First-principles data

Task: estimate the MACE-MPA-0 (machine-learned potential) result for orthorhombic In3Mg4 (No. 71).
Answer: volume per atom 23 Å³ per atom

Task: estimate the HSE06 result for a neutral Pd-on-Sc antisite in ScPd2Ni (P4/mmm) (32-atom cell) (remark: doubtful: the cells may be in different spin or electronic states, so their differences needn't come from the stated change).
Answer: electronic density of states near the Fermi level (within about 0.4 eV) 0.238 states/eV per atom, spin polarisation near the Fermi level -26.29 %, total magnetic moment per cell 7.002 μ_B and largest local magnetic moment (spin contribution) 0.949 μ_B

Q: What does AM05 give for trigonal Co5Rh3Ir2 (No. 156)?
A: The electronic density of states near the Fermi level (within about 0.4 eV) is 1.214 states/eV per atom, the spin polarisation near the Fermi level is -9.41 % and the largest local magnetic moment (spin contribution) is 1.775 μ_B.

Q: What does HSE06 give for a neutral Ga_P center (site 3 of 3) in orthorhombic Ga3P2As (No. 21) (24-atom cell)?
A: The calculated largest gap near E_F is 0.821 eV and the calculated energy gap between occupied and unoccupied states is 0.000 eV.

Task: estimate the vdW-DF result for a Lu_V center in rhombohedral barium orthovanadate (No. 166) (1 in 4) (remark: doubtful: it includes the strain energy of another functional's geometry).
Answer: substitutional energy 5.0 eV

Task: estimate the BEEF-vdW result for tetragonal Al5Mn2V(100) surface (No. 139) (9.5 Å film).
Answer: work function Φ 4.7 eV

Q: What does PET-OMat-S (machine-learned potential) give for a neutral V_P center (site 3 of 7) in triclinic Ga4In4P7As (No. 1) (32-atom cell, from the pure elements)?
A: The defect formation energy is 1.8 eV.

Task: estimate the LDA result for the (100) surface of WRhNi6 (I4/mmm) (5.5 Å film).
Answer: net magnetization 0.1 μB/atom

Task: estimate the HSE06 result for the (11-20) surface of Sc2InSe (R-3m) (7.3 Å film).
Answer: work function Φ 3.3 eV

Task: estimate the HSE06 result for tetragonal Ru4VHf5 (No. 123) (remark: not the ground state; doubtful: it includes the strain energy of another functional's geometry).
Answer: enthalpy of formation -0.8 eV per atom

Task: estimate the r²SCAN result for Cr substituting for V in B2 VRu (Pm-3m) (1 in 16) (remark: doubtful: the cells may be in different spin or electronic states, so their differences needn't come from the stated change).
Answer: lattice parameter along the a axis 2.997 Å and per-atom volume change ΔV/V_0 1.030 %

Task: estimate the r²SCAN result for Pb8S5Se3 (Pmm2).
Answer: lattice parameter along the a axis 4.272 Å, b 6.071 Å and lattice parameter c 17.10 Å

Task: estimate the BEEF-vdW result for monoclinic Ni2Fe2Zr7HfAs4 (No. 8).
Answer: electronic density of states near the Fermi level (within about 0.4 eV) 0.805 states/eV per atom

Task: estimate the r2SCAN+D4 result for a neutral V_In center (site 3 of 6) in monoclinic AlIn6As2Sb5 (No. 8) (42-atom cell) (remark: doubtful).
Answer: total magnetic moment per cell 0.488 μ_B and largest local magnetic moment (spin contribution) 0.051 μ_B

Q: What does r²SCAN give for monoclinic MnCrY2O6(010) surface (No. 14) (8.5 Å film) (remark: not the ground state)?
A: The net magnetization is 0.7 μB/atom.

Q: What does r²SCAN give for C substituting for N (next to 3 Sc and 3 Zr) in Sc3Zr5N8 (R-3m) (1 in 16)?
A: The substitutional energy is 1.9 eV.